Simulation summary

| Compound | Space group | Case | Functional | Result |
|---|---|---|---|---|
| Ga3AlP4 | P-43m | Sb on Ga's site, an ordered alloy | r2SCAN | nearest-neighbour distance dNN of Sb (neighbour: P), charge 0 2.61 Å; Δr(Sb) from the lattice site, q = 0 0.17 Å |
| Al₃InP₄ | P4̄3m | antimony substitutional on indium, atomically ordered alloy | DD-RSH-CAM | nearest-neighbour distance dNN of Sb (neighbour: P), charge +2 2.50 Å; Δr(Sb) from the lattice site, q = +2 0.01 Å; nearest-neighbour distance dNN of Sb (neighbour: P), charge +1 2.57 Å; Δr(Sb) from the lattice site, q = +1 0.01 Å; nearest-neighbour distance dNN of Sb (neighbour: P), charge 0 2.64 Å; Δr(Sb) from the lattice site, q = 0 0.01 Å |